Calculated properties

formula	symmetry	system	functional	result
rubidium zirconium phosphate	R3̄c	calculated at 300 K	DFT-r2SCAN	lattice thermal conductivity within one 100 nm grain (a) 1.5 W/(m K); lattice thermal conductivity within one 100 nm grain (b) 1.5 W/(m K); lattice thermal conductivity within one 100 nm grain (c) 1.6 W/(m K)
Ni₉IrGe₂	P4/mmm	-	r2SCAN with spin–orbit coupling	magnetic anisotropy constant -4.40 MJ/m³; magnetic anisotropy energy -0.62 meV per magnetic atom
spinel LiTi₂O₄	Fd3̄m	-	HSE06+D3	formation energy -3.00 eV/atom
Mg2GeO4	Fd-3m	Cl on O's site, in the growth that favours it most	r2SCAN with HSE06 band edges	formation energy with Fermi level at valence band top (charge +1) -0.65 eV